Computed values

With r2SCAN, we obtain for Ga substituting for Zn in Ba2ZnAs2 (space group C2/c) (1 in 6) (remark: doubtful: it includes the strain energy of another functional's geometry) a substitution energy of 0.69 eV.
Calculations on an arsenic dopant on a selenium site (AsSe) in ordered SnSe0.25Te0.75 (space group P2/c) (1-in-4 replacement) with optB88-vdW (remark: doubtful: it includes the strain energy of another functional's geometry) yield a substitution energy of 0.85 eV.
With HSE06, we obtain for a phosphorus dopant on a nitrogen site (PN) (site 3 of 3) in Hf3Zr2TiN6 (space group P-3m1) (1-in-24 replacement) (remark: doubtful: it includes the strain energy of another functional's geometry) a substitution energy of 2.69 eV.
With rev-vdW-DF2, we obtain for a bismuth dopant on a germanium site (BiGe) (next to 3 Se and 3 Te) in Sn2Ge2SeTe3 (space group R3m) (1-in-8 replacement) (remark: doubtful: it includes the strain energy of another functional's geometry) a substitution energy of 0.39 eV.